Simulation summary

| Crystal | System | Theory | Remark | Result |
|---|---|---|---|---|
| vacuum-separated HfO2 (110) slab containing 6 cation planes and constructed from the tetragonal structure (space group P42/nmc) | hkl for a 3.6 × 3.6 × 5.2 Å cell, ε_biax = +3%, bare, symmetry enforced | PBEsol on r2SCAN+rVV10 geometries | not checked against measurements; keeps its phase only while its symmetry is held | surface formation energy (mean of both faces, relative to the equally strained crystal) 2.10 J m-2; energy with respect to strain-free monoclinic bulk (P21/c) 813.5 meV per cation; magnitude of the vacuum-level offset between the two faces 0.00 eV |
| polar o-phase (Pca21) ZrO2 (001) film with 6 layers of metal ions and vacuum on both sides | polar axis c, in-plane lattice relaxed, with areas as cut, with 1 × (OH⁻ added on the positive face and H⁺ added on the negative face) per 27 Å² cell | one-shot HSE06 on r2SCAN+rVV10 orbitals and geometries | not checked against measurements | surface formation energy (mean of both faces, relative to the crystal and free H2O at 0 K) 1.13 J m-2; relative energy (references: bulk monoclinic P21/c and free H2O, 0 K) 377.1 meV per cation; total energy of the corresponding bulk phase relative to the bulk m-phase (P21/c) 62.4 meV per cation |
| vacuum-separated Hf0.5Zr0.5O2 (101) slab containing 5 cation planes and constructed from the tetragonal structure (space group P42/nmc) | indexing cell: 3.6 × 3.6 × 5.2 Å, cation order: alternating Hf/Zr planes, surface cell: 1×2, adsorbates: none | r2SCAN+rVV10 | not checked against measurements | surface formation energy (mean of both faces) 1.49 J m-2; ΔE_tot w.r.t. the bulk P21/c phase 513.2 meV per cation; total energy of the corresponding bulk phase relative to the bulk m-phase (P21/c) 94.9 meV per cation; magnitude of the vacuum-level offset between the two faces 0.04 eV |
| a free-standing (001) film of 6 cation layers cut from θ (C2/m) Al2O3 | indexed on a 11.8 × 2.9 × 5.6 Å cell, 2×1 cell, with 1 NH3 taken up on each face per 34 Å² cell | r2SCAN on r2SCAN+rVV10 geometries | not checked against measurements | surface formation energy (mean of both faces, relative to the crystal and free NH3 at 0 K) 1.24 J m-2; energy with respect to the bulk α phase (corundum, R-3c) and gas-phase NH3 at 0 K 274.2 meV per cation; energy of the crystal that it was cut from relative to the bulk α (corundum, R-3c) phase 54.6 meV per cation; integral adsorption energy per NH3, starting from the uncovered film (negative for exothermic uptake) -2.708 eV |
| brookite TiO2(100) (Pbca, free-standing slab, 6 cation layers) | 4 adsorbed H2O per face per 28 Å² surface unit cell, indices based on a 9.2 × 5.4 × 5.1 Å unit cell | r2SCAN+rVV10 | this method missed its lab check | surface formation energy (mean of both faces, relative to the crystal and free H2O at 0 K) -1.04 J m-2; integral adsorption energy per H2O, starting from the uncovered film (negative for exothermic uptake) -1.049 eV |